Computed values

When a bilayer of MoSSe (S-Mo-Se from the bottom) on WSe2 sliding from AbA BaB to AbA CbC stacking (anion positions in capital letters, lowest plane first, strained to remove the lattice mismatch) is calculated with LDA (remark: not checked against measurements), the in-plane lattice constant is 3.216 Å, the electrostatic potential step change (top − bottom, in vacuum) is -18.7 mV, the switchable 2D polarization (half the absolute change in out-of-plane dipole moment per unit area) is 0.083 pC/m, the interlayer sliding barrier starting from the AbA BaB configuration is 32.68 meV per unit cell, the sliding energy barrier per unit area from AbA BaB stacking is 3.649 meV/Å^2 and the interlayer sliding barrier starting from AbA CbC stacking is 4.61 meV per unit cell. When a two-atom system of uncharged Ni and Br in free space (zero of energy at infinitely separated atoms, lowest electronic state obtained) is calculated with scalar-relativistic LDA (remark: not checked against measurements), the interatomic potential energy U(r) at r = 0.6 Å is 861.2 eV, the interatomic potential energy U(r) at r = 0.7 Å is 500.6 eV, the interatomic potential energy U(r) at r = 0.8 Å is 287.4 eV, the interatomic potential energy U(r) at r = 0.9 Å is 164.1 eV, the interatomic potential energy U(r) at r = 1 Å is 96.40 eV and the interatomic potential energy U(r) at r = 1.1 Å is 57.76 eV. When Li5In4 [P-3m1] (relaxed using the r2SCAN functional) is calculated with r2SCAN with spin–orbit coupling, the mean Fermi velocity v_F is 9.94 ×10⁵ m/s. We ran HSE06 on r2SCAN geometries on an In atom (bonded to 6 O at 2.11 to 2.28 Å) in amorphous In-Ga-Zn-O (In:Ga:Zn = 10:1:1) (pristine, quenched model 3) (remark: such values missed their lab check, which had only other elements; a learned potential made the glass) and found that its C_Q(¹¹⁵In) is 72 MHz. We ran HSE06 on Al-site Na in alpha-alumina (ground-state configuration in each charge state) (remark: the supercell may bias an open shell's anisotropy; not checked against measurements) and found that its thermodynamic transition level ε(-1/-2) relative to the valence band maximum at a hydrostatic volumetric strain of -1.5% is 1.538 eV, its thermodynamic transition level ε(-1/-2) relative to the valence band maximum at a hydrostatic volumetric strain of +1.5% is 1.516 eV, its Fermi level above E_V at which the stable charge state changes between -1 and -2, with -2% biaxial strain in the (001) plane is 1.559 eV, its Fermi level above E_V at which the stable charge state changes between -1 and -2, with +2% biaxial strain in the (001) plane is 1.295 eV, its Fermi level above E_V at which the stable charge state changes between -1 and -2, for the lowest-energy defect orientation at -1% strain under uniaxial stress along [100] is 1.551 eV and its Fermi level above E_V at which the stable charge state changes between -1 and -2, for the lowest-energy defect orientation at +1% strain under uniaxial stress along [100] is 1.514 eV. When the (101) surface of Pca2_1 HfO2 (polar axis c, with water at a chemical potential of -1.0 eV from a free molecule's energy at 0 K, lowest termination found, mean of both sides, with H⁺ taken off on the polarization's positive face and H⁺ added on its negative one) is calculated with r2SCAN+rVV10 (remark: this method missed its lab check), the surface energy is 1.24 J/m². When HBr on the Ge(100)-(2×1):H surface, one H on every dimer atom (coverage 0.78 × 10¹⁴ cm⁻², molecular state) is calculated with r2SCAN+rVV10, the net Bader charge of the adsorbate is -0.03 e and the VL shift upon adsorption is 0.10 eV. We ran HSE06 on Fe in an interstitial position in α-quartz silica [P3221] (charge +1, spin 3/2, about C2 symmetry, nucleus: O with 2 Si at 1.64 to 1.65 Å and 1 Fe at 2.11 Å, 2.11 Å from the atom with the most spin, mean of 2 alike) and found that its p-projected spin magnetization within the atom's PAW sphere is 0.010 electrons. We ran HSE06+D3(BJ)//r2SCAN+rVV10 on a 2-atom Cu cluster adsorbed on Cl-passivated Si(100)-2×1, one Cl bonded to every dimer atom (adsorption only, no surface reaction) (remark: the same calculation in r2SCAN+rVV10 missed its lab check; an atom lies within the surface; rests on an intact structure that is metastable against reacting with the surface) and found that its energy of the heaped or upright form less the flat-lying form is 1.56 eV. When the reaction N-Hf(C5H5)(NMe2)2* + NH3 → N-Hf(C5H5)(NH2)(NMe2)* + HNMe2 (co-reactant's ligand exchange; following N-H* + HfCp(NMe2)3 → N-Hf(C5H5)(NMe2)2* + HNMe2; the grafted Hf is bonded to one NH of the surface) on beta-Si3N4 (0001) surface, 6.0 NH2/nm² + 6.0 NH/nm² (slab model with a 1.50 nm² lateral cell) is calculated with transition-state theory on rev-vdW-DF2//r2SCAN+rVV10 (remark: r2SCAN+rVV10 missed its lab check on barriers), the lg(k/s⁻¹), adsorbed state → TS, at 300 °C is 5.7 and the lg(k/s⁻¹), adsorbed state → TS, at 400 °C is 6.5. When an O atom (of a hydroxyl; neighbours Zn at 2.03 Å (which has 4 O), Zn at 2.09 Å (4 O), In at 2.15 Å (5 O); H at 0.980 Å; 0.98 Å from the defect) at interstitial H (charge +1; as a hydroxyl; nearest metals Zn at 2.4 Å, In at 2.5 Å, Zn at 2.8 Å, Zn at 2.9 Å and Ga at 3.2 Å) in low-density a-InGaZnO4 model with ρ = 4.75 g·cm⁻³ is calculated with r2SCAN ΔSCF (remark: a learned potential made the glass; includes a lasting rearrangement of the glass; without the cell's charged background, about 0.2 eV higher per unit of positive charge), the ΔBE(O 1s) relative to the O mean in the defect-free film is 1.36 eV. When Cl at the symmetric tilt GB in hcp Ru with boundary plane (11-22) and tilt axis [1-100] (1.06 at/nm² of solute) is calculated with PBEsol (remark: the same calculation in r2SCAN missed its lab check), the strongest-binding-site segregation energy, relative to the most stable site in bulk Ru (negative if bound) is -0.88 eV.